{"formula": "Zr2Si3C3Sn2", "sg": "P3m1, no. 156", "case": "pressurized to 4 GPa", "xc": "r2SCAN", "change in cell volume [%]": -3.171}
{"formula": "La2RuAlO6", "sg": "P4/mmm", "case": "at 12 GPa", "xc": "PBEsol", "change in cell volume [%]": -4.957}
{"formula": "MgCdC12", "sg": "P6/mmm", "case": "at 15 GPa", "xc": "PBEsol", "change in cell volume [%]": -19.86}
{"formula": "SrCaHf2O6", "sg": "P4/mmm", "case": "at 6 GPa", "xc": "LDA", "change in cell volume [%]": -2.907}
{"formula": "Mg2Br3I", "sg": "P3m1, no. 156", "case": "pressurized to 1 GPa", "xc": "PBE+D3(BJ)", "change in cell volume [%]": -4.561}
{"formula": "Pb2SnTi3O9", "sg": "P4/mmm, no. 123", "case": "pressurized to 4 GPa", "xc": "PBE", "change in cell volume [%]": -2.180}
{"formula": "RuFeAl2", "sg": "P4/mmm", "case": "at 6 GPa", "xc": "PBE", "change in cell volume [%]": -3.077}
{"formula": "K3NaCr2O8", "sg": "P-3m1, no. 164", "case": "pressurized to 3 GPa", "xc": "PBE", "change in cell volume [%]": -8.159}
{"formula": "InAlGe", "sg": "P63/mmc", "case": "at 4 GPa", "xc": "PBEsol", "change in cell volume [%]": -12.59}
{"formula": "Ta3W2Cr3N4", "sg": "P4mm", "case": "at 6 GPa", "xc": "PBE", "change in cell volume [%]": -1.856}
{"formula": "SnGe2Te3", "sg": "P4/mmm, no. 123", "case": "pressurized to 2 GPa", "xc": "r2SCAN", "change in cell volume [%]": -3.637}
{"formula": "anti-NiAs-type niobium mononitride", "case": "pressurized to 15 GPa", "xc": "PBE", "change in cell volume [%]": -4.231}